Calculated properties

Crystal	Space group	System	Method	Remark	Result
an extra Ba atom in organosilicate glass (SiCOH) with one methyl group to each Si	-	charge +1, mean over cells' lowest sites	DFT (r2SCAN)	the glass is a bond-switching model	Bader charge on the Ba atom 1.20 e; total magnetic moment 1 μ_B
an O vacancy in amorphous In-Ga-Zn oxide (In:Ga:Zn = 1:1:4)	-	156-atom sample no. 5, Fermi level at the conduction band minimum, against ½O2	DD-PBE0	a learned potential made the glass; not checked against measurements; corrected for the glass's own relaxation	lowest defect formation energy over all sites, charge state +2 3.08 eV
gaseous Co(tmeda)	-	name: (tetramethylethylenediamine)cobalt	ωB97M-V//ωB97X-D3(BJ)	a ground state's spin is unsure; not a one-electron transition, so may not be a spectrum's first strong band	E(cation, optimized) − E(cation, neutral geometry) -0.27 eV
hydrolytic Si–N scission by the acid H3O⁺(aq) in a Si(NH2)3-NHSiH3 cluster representing silicon nitride	-	3 extra explicit H2O, [etchant] = 1 M, associative pathway	ωB97M-V/SMD//B3LYP-D4	this method missed its lab check	reactant complex (RC) electronic energy relative to infinitely separated reactants -88.4 kJ mol⁻¹; electronic energy of TS1 (Si–O bond formation) relative to the isolated reactants -77.2 kJ mol⁻¹; electronic energy of formation of the first intermediate (adduct) from the isolated reactants -99.2 kJ mol⁻¹; relative electronic energy of TS2 (3 H transfers, separated reactants as zero) -84.3 kJ mol⁻¹; electronic energy of the second intermediate (adduct) relative to the isolated reactants -162.8 kJ mol⁻¹; electronic energy of transition state 3, where the silicon–oxygen bond forms, relative to infinitely separated reactants -108.7 kJ mol⁻¹
carbon (C)	Fd-3m	mercury at a substitutional site, N↑ − N↓ equivalent to 3 μB at q = +1 and 2 μB at q = 0	DD-r²SCAN	the spin is unsure	(+/0) thermodynamic transition level above the valence band edge 1.91 eV; (+/0) thermodynamic transition level below the conduction band edge 3.67 eV
gas-phase ligand exchange Ru(C2H5)Cp(CO)2 + Al(CH3)3 → Ru(CH3)Cp(CO)2 + Al(C2H5)(CH3)2	-	-	transition-state theory with Eckart tunneling on ωB97M-V//ωB97X-D3(BJ)	not checked against measurements; a lower saddle may exist	log10 per-collision reaction probability (HPL, 100 °C) -26.1; log10 per-collision reaction probability (HPL, 200 °C) -22.0; log10 per-collision reaction probability (HPL, 300 °C) -19.3; log10 per-collision reaction probability (HPL, 400 °C) -17.4
clean (100)-oriented TiN surface	-	reaction C6H9* + H2 → hexyne + H* at a full inhibitor layer of 3-hexyne (bound by hexyne → C6H9* + ½ H2; 2.8 per nm²), 10 Pa gas pressure, 1.78 nm² cell	transition-state theory on r²SCAN+rVV10	this method missed its lab check on layers' densities and losses; the loss may only thin the layer	log10(r_net / s⁻¹) per site at 150 °C, competing reactions neglected -3.1; log10(r_net / s⁻¹) per site at 250 °C, competing reactions neglected -2.0; log10(r_net / s⁻¹) per site at 350 °C, competing reactions neglected -1.3; log10(r_net / s⁻¹) per site at 450 °C, competing reactions neglected -0.7
bare α-Al2O3(0001)	-	N atom (bonded to 2 C, and to Al of the surface) of intact adsorbed pyridine, coverage 0.73 per nm²	r²SCAN+rVV10	-	internuclear distance of the nitrogen-carbon bond 1.34 Å; N–Al bond length to the surface 1.95 Å; height z (z = 0 at the top heavy atom of the adsorbate-free surface) 2.2 Å